Computed values

rhombohedral Hf-V-Ag compound Hf2V3Ag (R-3m) was studied in WC, where its density of states within about 0.2 eV of the Fermi level equals 1.110 states/eV per atom.
Within BEEF-vdW, hexagonal Sc-Cd compound ScCd2 (P6/mmm) is found to have a density of states within about 0.2 eV of the Fermi level of 0.833 states/eV per atom and a mean Fermi velocity of 4.525 10⁵ m/s.
tetragonal Ba2SbZnN (P4/mmm) was studied in MS0 (remark: doubtful), where its density of states within about 0.2 eV of the Fermi level equals 0.516 states/eV per atom.
ZrCo2P2 (P-3m1) (at 4.5 GPa) was studied in WC, where its density of states within about 0.2 eV of the Fermi level equals 0.818 states/eV per atom.
rhombohedral NbHfCN (R3m) was studied in r²SCAN, where its density of states within about 0.2 eV of the Fermi level equals 0.330 states/eV per atom and its mean Fermi velocity equals 6.674 10⁵ m/s.
rhombohedral MgNbI4 (magnesium niobium iodide) (R-3m) (cell parameters taken from MgVI4) was studied in rVV10, where its density of states within about 0.2 eV of the Fermi level equals 0.657 states/eV per atom.
Within LDA, tetragonal Zr-Zn compound Zr5Zn (P4/mmm) is found to have a density of states within about 0.2 eV of the Fermi level of 1.332 states/eV per atom.
Within r²SCAN, BiTeO (I4/mmm) is found to have a density of states within about 0.2 eV of the Fermi level of 0.091 states/eV per atom.
rhombohedral Ge3Sn6C (R3m) (at 3 GPa) was studied in HSE06, where its density of states within about 0.2 eV of the Fermi level equals 0.104 states/eV per atom.
Within mBEEF, HfRu2Ga (P4/mmm) is found to have a density of states within about 0.2 eV of the Fermi level of 0.489 states/eV per atom and a mean Fermi velocity of 4.903 10⁵ m/s.
Within HSEsol, tetragonal IrNi2GaB (iridium nickel gallium boride) (P4/mmm) is found to have a density of states within about 0.2 eV of the Fermi level of 0.355 states/eV per atom.
Within r²SCAN, tetragonal CaTiCu2Ge (calcium titanium copper germanide) (I-4m2) (cell parameters taken from CaTiIr2Ge) is found to have a density of states within about 0.2 eV of the Fermi level of 0.552 states/eV per atom, a Drude plasma energy (mean over directions) of 1.803 eV, a Drude plasma energy (in the basal plane) of 2.041 eV, a Drude plasma energy (along c) of 1.190 eV, a resistivity times mean free path, ρλ (mean over directions) of 37.64 10⁻¹⁶ Ω m² and a resistivity times mean free path, ρλ (in the basal plane) of 29.79 10⁻¹⁶ Ω m².
Within WC, tetragonal Ni-In-Cu compound NiInCu2 (I-4m2) (cell parameters taken from NiAgCu2) is found to have a density of states within about 0.2 eV of the Fermi level of 0.425 states/eV per atom, a mean Fermi velocity of 7.094 10⁵ m/s and a largest spin moment on one atom of 0.000 μB.
Within r²SCAN, In2Al2PN3 (P3m1) is found to have a density of states within about 0.2 eV of the Fermi level of 0.052 states/eV per atom.
L12 TaCo3 ((111) in-plane biaxial strain of +2.4%) was studied in LDA, where its density of states within about 0.2 eV of the Fermi level equals 1.073 states/eV per atom, its mean Fermi velocity equals 2.440 10⁵ m/s, its energy relative to the unstrained cell equals 22.80 meV/atom and its mean in-plane stress, positive in tension equals 13.02 GPa.
hexagonal Ta-Cu compound TaCu2 (P6_3/mmc) was studied in HISS+SOC, where its density of states within about 0.2 eV of the Fermi level equals 0.469 states/eV per atom.
hexagonal AgPdH3 (silver palladium hydride) (P6_3/mmc) was studied in MGGAC, where its density of states within about 0.2 eV of the Fermi level equals 0.130 states/eV per atom.
Within HISS, orthorhombic Ni-Co-In compound Ni2CoIn3 (Cmmm) (cell parameters taken from Ni2AuIn3) is found to have a density of states within about 0.2 eV of the Fermi level of 0.308 states/eV per atom, a spin polarisation near the Fermi level of -22.90 % and a largest spin moment on one atom of 1.935 μB.
orthorhombic ordered TaZr0.5Ti0.5N2 (Cmmm) (cell parameters taken from Hf2ZrTiN4) was studied in vdW-DF-C09 (remark: doubtful: the k-mesh, or the interpolation on it, may be too coarse), where its density of states within about 0.2 eV of the Fermi level equals 0.406 states/eV per atom.
tetragonal La3MgN (lanthanum magnesium nitride) (P4/mmm) was studied in TM, where its density of states within about 0.2 eV of the Fermi level equals 0.951 states/eV per atom.
Within PBEsol, tetragonal BSi2Sb (I-42d) (cell parameters taken from BSi2As) is found to have a density of states within about 0.2 eV of the Fermi level of 0.100 states/eV per atom.
Within PBEsol, tetragonal In-Sc-Au-Zn compound In3Sc2Au2Zn (P-4m2) (cell parameters taken from Mg3Sc2Au2Zn) is found to have a density of states within about 0.2 eV of the Fermi level of 0.470 states/eV per atom.
tetragonal LuScSe2 (lutetium scandium selenide) (P4/mmm) was studied in MS-B86bl (remark: doubtful: the cell isn't fully relaxed), where its density of states within about 0.2 eV of the Fermi level equals 0.545 states/eV per atom and its mean Fermi velocity equals 6.890 10⁵ m/s.
Within HSE06, V3Fe (Pm-3n) (-0.75% biaxial strain in the (001) plane) is found to have a density of states within about 0.2 eV of the Fermi level of 0.546 states/eV per atom, an energy relative to the unstrained cell of 2.318 meV/atom and a mean in-plane stress, positive in tension of -4.080 GPa.
rhombohedral Al5P2As2Bi (R3m) was studied in optB88-vdW, where its density of states within about 0.2 eV of the Fermi level equals 0.071 states/eV per atom.
Within PBEsol, Sc3ZnAl2 (P4/mmm) is found to have a density of states within about 0.2 eV of the Fermi level of 0.566 states/eV per atom, a shear modulus (Hill average) of 47.51 GPa, a Young's modulus (Hill average) of 119.6 GPa, an elastic constant C11 of 113.1 GPa, an elastic constant C12 of 63.53 GPa and an elastic constant C13 of 73.10 GPa.
orthorhombic In-Ag compound InAg3 (Pmmm) was studied in PBEsol, where its density of states within about 0.2 eV of the Fermi level equals 0.298 states/eV per atom, its mean Fermi velocity equals 11.26 10⁵ m/s, its Drude plasma energy (mean over directions) equals 8.268 eV and its resistivity times mean free path, ρλ (mean over directions) equals 9.343 10⁻¹⁶ Ω m².
tetragonal Mn3AsTe4 (I-42m) was studied in HSE06 (remark: not the ground state), where its density of states within about 0.2 eV of the Fermi level equals 0.275 states/eV per atom, its spin polarisation near the Fermi level equals -99.33 % and its largest spin moment on one atom equals 4.491 μB.
Within PBEsol, orthorhombic Ti2TaGe2Si4 (C222) is found to have a density of states within about 0.2 eV of the Fermi level of 0.303 states/eV per atom, a shear modulus (Hill average) of 131.7 GPa, a Young's modulus (Hill average) of 309.8 GPa, a Poisson's ratio (Hill average) of 0.176, a longitudinal speed of sound in a polycrystal of 7.022 km/s and a transverse speed of sound in a polycrystal of 4.402 km/s.
TaNi2Si2 (I4/mmm) was studied in r²SCAN, where its density of states within about 0.2 eV of the Fermi level equals 0.459 states/eV per atom.
tetragonal CaRuRhP2 (calcium ruthenium rhodium phosphide) (I-4m2) (cell parameters taken from SrRuRhP2) was studied in HSE03, where its density of states within about 0.2 eV of the Fermi level equals 0.274 states/eV per atom.
Within BEEF-vdW, tetragonal Pt-Au compound Pt5Au (P4/mmm) ((001) in-plane biaxial strain of -2.4%) is found to have a density of states within about 0.2 eV of the Fermi level of 1.475 states/eV per atom and a mean in-plane stress, positive in tension of -5.085 GPa.